{"formula": "F7 Ga1 Li2 Mn1", "sg": "Imma, No. 74", "xc": "PBE+U", "largest atomic spin magnetic moment [Bohr magnetons]": 4.670}